Computed values

PbBAsO5 in P31, electrons / r2SCAN+SOC / Seebeck coefficient (1e+18 cm⁻³ doping, 900 K) -709 μV K⁻¹ / Seebeck coefficient (1e+19 cm⁻³ doping, 900 K) -511 μV K⁻¹ / Seebeck coefficient (1e+20 cm⁻³ doping, 900 K) -314 μV K⁻¹ / Seebeck coefficient (1e+21 cm⁻³ doping, 900 K) -126 μV K⁻¹
PdS₄Sb₂ in P2₁/c, monoclinic, free holes / r2SCAN+SOC (remark: The undoped crystal's own electrons and holes change the coefficient by 10 μV/K or more up to 10¹⁹ per cm³ at 900 K, and the second set's often at heavier doping and lower temperature too. Those values hang on the gap, and on giving electrons and holes the same relaxation time. r2SCAN usually makes a gap too narrow. HSE06 gives these bands a gap of 1.40 eV) / Seebeck coefficient (1e+18 cm⁻³ doping, 900 K) 264 μV K⁻¹ / Seebeck coefficient (1e+19 cm⁻³ doping, 900 K) 382 μV K⁻¹ / Seebeck coefficient (1e+20 cm⁻³ doping, 900 K) 207 μV K⁻¹ / Seebeck coefficient (1e+21 cm⁻³ doping, 900 K) 73 μV K⁻¹
AsPdY in Pnma, orthorhombic, free holes / HSE06+SOC / Seebeck coefficient (1e+18 cm⁻³ doping, 900 K) -10 μV K⁻¹ / Seebeck coefficient (1e+19 cm⁻³ doping, 900 K) 0 μV K⁻¹ / Seebeck coefficient (1e+20 cm⁻³ doping, 900 K) 60 μV K⁻¹
HfIn₂S₃ in P2₁/m, monoclinic, conduction electrons / HSE06+SOC / Seebeck coefficient (1e+18 cm⁻³ doping, 900 K) -35 μV K⁻¹ / Seebeck coefficient (1e+19 cm⁻³ doping, 900 K) -59 μV K⁻¹ / Seebeck coefficient (1e+20 cm⁻³ doping, 900 K) -160 μV K⁻¹ / Seebeck coefficient (1e+21 cm⁻³ doping, 900 K) -72 μV K⁻¹
ordered CuIn₀.₅Al₀.₅Se₁.₅S₀.₅ in P1, triclinic, free holes / HSE06+SOC / Seebeck coefficient (1e+18 cm⁻³ doping, 900 K) 740 μV K⁻¹ / Seebeck coefficient (1e+19 cm⁻³ doping, 900 K) 542 μV K⁻¹ / Seebeck coefficient (1e+20 cm⁻³ doping, 900 K) 347 μV K⁻¹ / Seebeck coefficient (1e+21 cm⁻³ doping, 900 K) 169 μV K⁻¹
CaRhIn4 in Pmma, holes / HSE06+SOC / Seebeck coefficient (1e+18 cm⁻³ doping, 900 K) 2 μV K⁻¹ / Seebeck coefficient (1e+19 cm⁻³ doping, 900 K) 2 μV K⁻¹ / Seebeck coefficient (1e+20 cm⁻³ doping, 900 K) 2 μV K⁻¹ / Seebeck coefficient (1e+21 cm⁻³ doping, 900 K) 1 μV K⁻¹
C₁₀H₁₆O₁₀Zn in P1̄, triclinic, conduction electrons / HSE06+SOC / Seebeck coefficient (1e+18 cm⁻³ doping, 900 K) -723 μV K⁻¹ / Seebeck coefficient (1e+19 cm⁻³ doping, 900 K) -524 μV K⁻¹ / Seebeck coefficient (1e+20 cm⁻³ doping, 900 K) -326 μV K⁻¹ / Seebeck coefficient (1e+21 cm⁻³ doping, 900 K) -125 μV K⁻¹
thortveitite-type As₂Ca₂O₇ in C2/m, monoclinic, conduction electrons / HSE06+SOC / Seebeck coefficient (1e+18 cm⁻³ doping, 900 K) -552 μV K⁻¹ / Seebeck coefficient (1e+19 cm⁻³ doping, 900 K) -355 μV K⁻¹ / Seebeck coefficient (1e+20 cm⁻³ doping, 900 K) -171 μV K⁻¹